Calculated properties

r2SCAN meta-GGA run on rock-salt ScSe finished: r2SCAN electron-phonon resistivity at 300 K in the lowest-resistivity direction, including any SOC correction = 55.80 micro-ohm cm